Simulation summary

According to DFT-r2SCAN, BaB2O3F2 [P31m] has a mean atomic volume of 10.9 Å³/atom. According to DFT-r2SCAN, CaFe2P2 (calcium iron phosphide) [I4/mmm] (treated as non-magnetic) has a ΔEf of -0.73 eV per atom.